Computed values

## As3 Zr4 in #220, neutral interstitial Zr, Zr-rich environment, 28 atoms per supercell
LAK results
remark: doubtful: it includes the strain energy of another functional's geometry
formation energy: 5.87 eV

## GeSiC in P1, As substituting for Ge (site 3 of 4), 1 in 8
PBEsol results
remark: doubtful
substitution energy: 0.45 eV

## C4 Nb1 Ta2 Ti1 in #160, neutral Ti-on-Ta antisite (site 2 of 2), periodic cell with 32 atoms
LAK results
density of states within about 0.4 eV of the Fermi level: 0.306 states/eV per atom

## A15 Ti3Ir in #223
HSE12s results
density of states within about 0.4 eV of the Fermi level: 0.941 states/eV per atom

## VIn2AlO6 in R3, neutral In vacancy (site 2 of 2), 40-atom cell
r2SCAN results
net spin moment of the cell: 5 μB
largest spin moment on one atom: 1.616 μB

## Na4SnSe4 in P-421c
LDA results
volume: 25.4 Å³/atom

## Hg2SeTe in P3m1, Br substituting for Te (site 1 of 3), 1 in 9
r2SCAN results
lattice constant a: 4.538 Å
lattice constant c: 22.11 Å
mean distance from the doped site to its 4 nearest neighbours: 3.076 Å
change in volume per atom: 0.806 %

## Co1 Mn1 V6 in #123, Ga replacing Co, substituted fraction x = 1/4
r2SCAN results
lattice constant a: 4.127 Å
lattice constant c: 5.828 Å
mean distance from the doped site to its 8 nearest neighbours: 2.585 Å
change in volume per atom: 1.410 %